Computed values

cesium potassium magnesium antimonide (CsKMg2Sb2) [No. 99] by BEEF-vdW -> harmonic average of the effective mass of holes over crystal directions 0.522 m_e, modulus of rigidity (Hill average) 10.79 GPa, polycrystalline Young's modulus (Hill) 26.68 GPa, stiffness matrix element C11 45.95 GPa, stiffness matrix element C12 6.30 GPa, stiffness matrix element C13 9.85 GPa
Ti2CSb [R-3m] by PBEsol -> min. optical phonon freq. at Γ (imag. as negative) 97.24 1/cm